According to DFT-HSE06, a NiLaSi₂(11-20) slab (space group R-3m) (5.9 Å slab) (remark: doubtful: it includes the strain energy of another functional's geometry) has a surface energy of 1.29 J/m2. According to DFT-r2SCAN, the (001) surface of CmAs (space group Fm-3m) (5.8 Å film) has a surface energy of 0.73 J/m2. At the HSE12 level, a CrTa₁₂(10-11) slab (space group R-3m) (4.6 Å slab) (remark: doubtful: it includes the strain energy of another functional's geometry) shows a surface energy of 2.74 J/m2. According to DFT (LDA), a CuAgLaGe₂(1 0 0) slab (space group I-4m2) (4.3 Å slab) (remark: doubtful: it includes the strain energy of another functional's geometry) has a surface energy of 1.36 J/m2. According to DFT-PBEsol, the (110) surface of CrZn4 (space group I4/m) (4.2 Å film) has a surface energy of 1.16 J/m2. According to MACE-MPA-0 (machine-learned potential), an AlTa₂(0 0 1) slab (space group I4₁/amd) (12.9 Å slab) has a surface energy of 1.72 J/m2. According to rigid-ion Morse (force field), the (11-20) surface of SnGeSiO6 (space group P312) (4.8 Å film) has a surface energy of 1.68 J/m2. At the DFT-HSE06 level, a ZnVSrF₆(11-20) slab (space group P312) (5.4 Å slab) shows a surface energy of 0.55 J/m2. According to DFT-PBEsol, the (100) surface of Ta2NbW5 (space group I4/mmm) (11.3 Å film) has a surface energy of 3.27 J/m2. At the DFT-r2SCAN level, a ZnPd₄Sc₂Y(11-20) slab (space group R-3m) (4.6 Å slab) shows a surface energy of 1.18 J/m2. According to DFT-HSE06, an AlNiS₂(1 1 0) slab (space group I-42d) (5.5 Å slab) (remark: doubtful: it includes the strain energy of another functional's geometry) has a surface energy of 0.37 J/m2. According to r2SCAN+D3(BJ)+SOC, a HgRb₂GeSe₄(0 0 1) slab (space group I-42m) (17.3 Å slab) (remark: doubtful: it includes the strain energy of another functional's geometry) has a surface energy of 0.74 J/m2. At the DFT-r2SCAN level, the (11-20) surface of CoPt3Cu3 (space group R3m) (5.3 Å film) shows a surface energy of 1.95 J/m2. At the SCAN+rVV10 level, a HfSrP₂(11-20) slab (space group R3m) (11.5 Å slab) (remark: doubtful: it includes the strain energy of another functional's geometry) shows a surface energy of 1.07 J/m2. According to DFT-HSE06, the (110) surface of Pt2AgB (space group P21/m) (12.5 Å film) (remark: doubtful: it includes the strain energy of another functional's geometry) has a surface energy of 1.41 J/m2. According to HSEsol, a SnZn₅Sc₆(0 1 0) slab (space group Cmmm) (21.3 Å slab) (remark: doubtful: it includes the strain energy of another functional's geometry) has a surface energy of 1.64 J/m2. According to DFT-r2SCAN, a Sn₂Rh(1 1 0) slab (space group Fm-3m) (11.2 Å slab) has a surface energy of 0.95 J/m2. At the DFT-r2SCAN level, a Cd₂OSe(1 0 0) slab (space group Pnma) (15.0 Å slab) shows a surface energy of 0.51 J/m2. According to HSE12s, an Y₂LaMg₂(0 0 1) slab (space group Cmcm) (8.2 Å slab) (remark: doubtful: it includes the strain energy of another functional's geometry) has a surface energy of 0.91 J/m2. At the DFT-PBEsol level, a GaInNi₄Zr₂(10-10) slab (space group P-3m1) (3.6 Å slab) shows a surface energy of 2.44 J/m2. According to DFT-PBEsol, a Cu₄Mg₂Ca(1 0 0) slab (space group I4/mmm) (16.4 Å slab) has a surface energy of 1.30 J/m2. At the DFT-HSE06 level, an YSO(1 1 0) slab (space group Cmce) (5.1 Å slab) shows a surface energy of 1.05 J/m2. At the DFT-r2SCAN level, an InFeSc₂(1 1 0) slab (space group P4/mmm) (9.0 Å slab) (remark: doubtful) shows a surface energy of 1.63 J/m2. According to vdW-DF2, a Fe₂Y₃B₂N₃(1 0 0) slab (space group I4/mmm) (6.8 Å slab) (remark: doubtful: it includes the strain energy of another functional's geometry) has a surface energy of 1.99 J/m2. At the r2SCAN+rVV10 level, a RuMnNbTi(1 1 0) slab (space group F-43m) (6.5 Å slab) (remark: doubtful) shows a surface energy of 2.71 J/m2. According to DFT-PBEsol, a Cu₅CoY₆(0 0 1) slab (space group Immm) (7.2 Å slab) has a surface energy of 1.22 J/m2. At the r2SCAN+rVV10 level, the (0 0 1) surface of lapieite (NiCuSbS₃) (12.1 Å slab) shows a surface energy of 0.51 J/m2. At the DFT-HSE06 level, a TlK(11-20) slab (space group P6₃/mmc) (10.7 Å slab) (remark: doubtful: it includes the strain energy of another functional's geometry) shows a surface energy of 0.25 J/m2. At the DFT-PBEsol level, a SnAu₂(1 0 0) slab (space group I4/mmm) (13.0 Å slab) shows a surface energy of 0.86 J/m2. At the DFT-PBEsol level, a Ga₃NiMg₂(0 1 0) slab (space group Cmcm) (12.7 Å slab) shows a surface energy of 1.21 J/m2. According to DFT-HSE06, a Co₂Zr₂Sc₃(0 0 1) slab (space group C2/m) (22.3 Å slab) (remark: doubtful: it includes the strain energy of another functional's geometry) has a surface energy of 1.59 J/m2. At the DFT-HSE06 level, a Ba₃O(1 1 0) slab (space group Cmme) (6.0 Å slab) (remark: doubtful: it includes the strain energy of another functional's geometry) shows a surface energy of 0.31 J/m2.